Computed values

gas-phase dissociative ionization e⁻ + SbH2(vinyl) → SbH2 + C2H3⁺ + 2 e⁻ by B2GP-PLYP-D3(BJ)//ωB97X-D3(BJ) (remark: not checked against measurements) -> 0 K thermochemical threshold energy 11.31 eV
the aqueous cleavage of the Si-O bond of SiH(OH)2-OSiH3 (a cluster model of hydrogen silsesquioxane) by H3PO4, 3 further explicit waters, etchant at 1 mol/L, an alternative to the lowest path found, associative path by PBE0-D3(BJ)/SMD//B3LYP-D4 (remark: this method missed its lab check) -> Δ‡G at 25 °C (greatest increase from the reactants or any preceding local minimum) 63.4 kJ/mol
polar Pca2_1 Hf0.5Zr0.5O2(001) slab between the (110) faces of two tungsten electrodes shorted together, 8 cation planes thick, ordered alloy, bcc W strained to fit the film, abrupt single-domain model, polarization counted from cubic fluorite, with 1 O added for each outermost cation at its top interface, at the bottom electrode by r2SCAN+rVV10 (remark: this method missed its lab check; includes any change in the interface's bonding) -> change in electron Schottky barrier height on polarization reversal (P away from minus toward the electrode) -0.43 eV, Δφ_Bn on switching P from pointing toward the electrode to pointing away from it, scaled to the thick-film limit -0.44 eV, effective screening length -0.036 Å
Al in place of one Si atom in the top plane of the Si-terminated hexagonal MoSi2(10-11) surface by RPBE on rescaled rev-vdW-DF2 geometries (remark: the same calculation in rev-vdW-DF2 missed its lab check on pure metals) -> energy to replace one silicon atom with aluminum using the elemental solids as reservoirs 0.22 eV, segregation energy relative to the equivalent site 4.5 Å below the surface (negative if this site is favored) 0.13 eV
amorphous indium-zinc oxide (5:1 In:Zn), In atom (with a share of the trapped electrons; neighbours O at 2.09, 2.24, 2.30, 2.35 and 2.61 Å; nearest metal In at 2.83 Å; 2.66 Å from the defect) at interstitial H (charge -1; as a hydroxyl; nearest metals In at 2.4 Å, In at 2.7 Å, In at 2.7 Å, In at 2.7 Å and In at 2.8 Å) by LAK on r2SCAN geometries (remark: such values missed their lab check, which had only other elements; a learned potential made the glass; it may ionize in a larger cell; metals trap two of the electrons, and in HSE06 such forms are almost never as stable as charge +1) -> indium-115 quadrupolar coupling C_Q -326 MHz, electric field gradient asymmetry parameter 0.60
4H-SiC with SiO2 films on its polar faces, Si atom (bonded to 4 C at 1.84 to 1.99 Å; 0.8 Å into the 4H-SiC from the interface at the Si face (0001) of 4H-SiC) in a stack by r2SCAN ΔSCF on HSE06 geometries (remark: atoms' shifts narrowly missed their lab check; one small model of the interface; the frozen core made Si's shifts 12% too large in test molecules) -> Si 2p core-electron binding energy shift (ΔCEBE), with the 4H-SiC interior average set to zero -0.01 eV
atomically smooth, adsorbate-free PdSi(010) with the MnP structure, 1×1 surface unit cell by LAK + Boltzmann transport (remark: the same calculation in r2SCAN missed its lab check on pure metals) -> 1 - p (0 for a specular surface) 0.500, dρ/d(1/t) per surface in the thick-film limit, averaged over transport directions 11.32 μΩ cm nm, (ρ_film − ρ_0)·t/2 for a thick film with two identical surfaces, j ∥ [100] 8.78 μΩ cm nm, (ρ_film − ρ_0)·t/2 for a thick film with two identical surfaces, j ∥ [001] 13.85 μΩ cm nm, diffuse fraction (1 − p) for the unrelaxed atomic positions, 0 for mirror-like reflection 0.484, excess resistivity × film thickness per surface, thick-film limit, assuming completely diffuse surface scattering 22.65 μΩ cm nm
gas-phase reaction ZnMeF → ZnMe + F by PBE0-D3(BJ) -> reaction enthalpy for bond cleavage at 298 K 521.1 kJ/mol, ΔS_rxn at 298 K and 1 bar 135 J/(mol K)